- trigonal In2GaAs3 (space group P3m1, no. 156), at the lattice parameters of In2GaP3: PBEsol lowest optical phonon at the zone centre (negative if imaginary) 26.17 cm⁻¹
- rhombohedral ordered Mg0.5Hg0.5S (space group R3m, no. 160), +3% (0001) biaxial strain, out-of-plane dimension fixed: r2SCAN lowest optical phonon at the zone centre (negative if imaginary) 47.85 cm⁻¹
- rhombohedral Li2Mg2CO (space group R3m, no. 160): PBEsol lowest optical phonon at the zone centre (negative if imaginary) 142.3 cm⁻¹
- cubic AgLi2Sb (space group Fm-3m, no. 225): PBEsol lowest optical phonon at the zone centre (negative if imaginary) 75.75 cm⁻¹
- cubic PtIn2 (space group Fm-3m, no. 225), at the lattice parameters of PtSn2: PBE lowest optical phonon at the zone centre (negative if imaginary) 115.2 cm⁻¹
- orthorhombic Ag4CuNiSn2 (space group Pmm2, no. 25): MACE-MPA-0 (machine-learned potential) lowest optical phonon at the zone centre (negative if imaginary) 34.89 cm⁻¹
- trigonal TiMoN2 (space group P-3m1, no. 164): PBEsol lowest optical phonon at the zone centre (negative if imaginary) 233.5 cm⁻¹
- NaLaZr2O6 (space group P4/mmm): MACE-MPA-0 (machine-learned potential) lowest optical phonon at the zone centre (negative if imaginary) -97.17 cm⁻¹
- orthorhombic HfZrSn2O8 (space group Pmmm, no. 47): PBE lowest optical phonon at the zone centre (negative if imaginary) 64.00 cm⁻¹
- rhombohedral YInN2 (space group R-3m, no. 166), external pressure of 1.5 GPa: PBEsol lowest optical phonon at the zone centre (negative if imaginary) 111.6 cm⁻¹, mean electronic relative permittivity 8.764
- orthorhombic Ag5AuSn2 (space group Amm2, no. 38): SevenNet-0 (machine-learned potential) lowest optical phonon at the zone centre (negative if imaginary) 29.06 cm⁻¹
- ZnHgSeTe (space group R3m): PET-OMAD-S (machine-learned potential) lowest optical phonon at the zone centre (negative if imaginary) 27.74 cm⁻¹